Simulation summary

HSE run on cubic indium(III) oxide, (V_O–H_i) defect complex, most favourable atomic arrangement for each defect charge (remark: the pair may not be bound; not checked against measurements) finished: minimum dE_f/dε over defect orientations for biaxial tensile strain in the (001) plane, q = +3, EF at the VBM = -113 meV/%, upper bound over defect orientations of the formation energy change per unit tensile biaxial strain in the (001) plane, charge +3, Fermi level at VBM = -81 meV/%, minimum ∂E_form/∂ε over orientations, uniaxial tension along [110] with lateral relaxation, charge state +3, Fermi level at Ev = -59 meV/%, formation energy change per unit tensile strain under [110] uniaxial stress, highest value over orientations, q = +3, EF at the valence band maximum = -13 meV/%
r²SCAN run on ordered Hf0.5Zr0.5O2 (Pc), (C_O–F_O) defect complex, ordered alloy, lowest-energy configuration for each charge state (remark: the supercell may bias an open shell's anisotropy; not checked against measurements) finished: sensitivity of the defect formation energy to biaxial tensile strain in the (001) plane, charge state -2, electron chemical potential at the VBM = -112 meV/%, ∂E_form/∂ε for [100] uniaxial loading with free lateral relaxation, tensile strain positive, charge -2, Fermi energy at the VBM = 29 meV/%
HSE run on InGaZnO4 (IGZO) (P2/m), O_i, ordered-cation model, ground-state structure for each q (remark: the supercell may bias an open shell's anisotropy; not checked against measurements) finished: sensitivity of the defect formation energy to biaxial tensile strain in the (001) plane, charge state +1, electron chemical potential at the VBM = 89 meV/%, ∂E_form/∂ε for [100] uniaxial loading with free lateral relaxation, tensile strain positive, charge +1, Fermi energy at the VBM = 4 meV/%
r²SCAN run on monoclinic hafnia, Se_O, most favourable atomic arrangement for each defect charge (remark: the supercell may bias an open shell's anisotropy; not checked against measurements) finished: sensitivity of the defect formation energy to biaxial tensile strain in the (001) plane, charge state -1, electron chemical potential at the VBM = -370 meV/%, ∂E_form/∂ε for [100] uniaxial loading with free lateral relaxation, tensile strain positive, charge -1, Fermi energy at the VBM = -87 meV/%
HSE run on θ-aluminum oxide (C2/m), (F_O–V_Al) defect complex, most favourable atomic arrangement for each defect charge (remark: the supercell may bias an open shell's anisotropy; not checked against measurements) finished: dE_f/dε for biaxial strain in the (001) plane, tension positive, q = 0 = 110 meV/%, strain coefficient of the formation energy for uniaxial stress along [100], tension positive, charge state q = 0 = -30 meV/%
HSE run on periclase (magnesium oxide), B_Mg, most favourable atomic arrangement for each defect charge (remark: the supercell may bias an open shell's anisotropy; not checked against measurements) finished: dE_f/dε for biaxial strain in the (001) plane, tension positive, q = 0 = -37 meV/%, dE_f/dε for uniaxial stress ∥ [110] (ε > 0 in tension, q = 0, min. over orientations) = -49 meV/%, dE_f/dε for uniaxial stress ∥ [110] (ε > 0 in tension, q = 0, max. over orientations) = 14 meV/%
r²SCAN run on β-gallium(III) oxide (C2/m), (C_O–C_O) defect complex, most favourable atomic arrangement for each defect charge (remark: the supercell may bias an open shell's anisotropy; not checked against measurements) finished: sensitivity of the defect formation energy to biaxial tensile strain in the (001) plane, charge state +1, electron chemical potential at the VBM = -56 meV/%, ∂E_form/∂ε for [100] uniaxial loading with free lateral relaxation, tensile strain positive, charge +1, Fermi energy at the VBM = 37 meV/%
HSE run on tetragonal germania, Zn_Ge, most favourable atomic arrangement for each defect charge (remark: the supercell may bias an open shell's anisotropy; not checked against measurements) finished: dE_f/dε for biaxial strain in the (001) plane, tension positive, q = 0 = -166 meV/%, strain coefficient of the formation energy for uniaxial stress along [100], tension positive, charge state q = 0 = -46 meV/%
HSE run on monoclinic zirconium dioxide, V_O, most favourable atomic arrangement for each defect charge (remark: the supercell may bias an open shell's anisotropy; not checked against measurements) finished: sensitivity of the defect formation energy to biaxial tensile strain in the (001) plane, charge state +1, electron chemical potential at the VBM = 49 meV/%, ∂E_form/∂ε for [100] uniaxial loading with free lateral relaxation, tensile strain positive, charge +1, Fermi energy at the VBM = 32 meV/%
r²SCAN run on hexagonal La2O3 (P-3m1), vacancy of O next to interstitial H, in its lowest form at each charge (remark: the spin is unsure; the supercell may bias an open shell's anisotropy; not checked against measurements) finished: sensitivity of the defect formation energy to biaxial tensile strain in the (001) plane, charge state -2, electron chemical potential at the VBM = -147 meV/%, ∂E_form/∂ε for [100] uniaxial loading with free lateral relaxation, tensile strain positive, charge -2, Fermi energy at the VBM = -28 meV/%
r²SCAN run on cubic Y2O3 (Ia-3), N on O's site, in its lowest form at each charge (remark: the supercell may bias an open shell's anisotropy; not checked against measurements) finished: minimum dE_f/dε over defect orientations for biaxial tensile strain in the (001) plane, q = +2, EF at the VBM = -114 meV/%, upper bound over defect orientations of the formation energy change per unit tensile biaxial strain in the (001) plane, charge +2, Fermi level at VBM = 61 meV/%, minimum ∂E_form/∂ε over orientations, uniaxial tension along [110] with lateral relaxation, charge state +2, Fermi level at Ev = -54 meV/%, formation energy change per unit tensile strain under [110] uniaxial stress, highest value over orientations, q = +2, EF at the valence band maximum = 53 meV/%
HSE run on sinoite (disilicon dinitride oxide), N_O, most favourable atomic arrangement for each defect charge (remark: the supercell may bias an open shell's anisotropy; not checked against measurements) finished: dE_f/dε for biaxial strain in the (001) plane, tension positive, q = 0 = -64 meV/%, strain coefficient of the formation energy for uniaxial stress along [100], tension positive, charge state q = 0 = -30 meV/%